First-principles data

When triclinic In4 Pd3 Pt5 (P-1, #2) is calculated with vdW-DF-cx (remark: doubtful: it includes the strain energy of another functional's geometry), the formation energy referenced to the C2/m phases of Pd2In and Pt2In is -16.37 meV per atom.
When PdPt7In4 (P-1) is calculated with vdW-DF-cx (remark: doubtful: it includes the strain energy of another functional's geometry), the formation energy referenced to the C2/m phases of Pd2In and Pt2In is -8.879 meV per atom.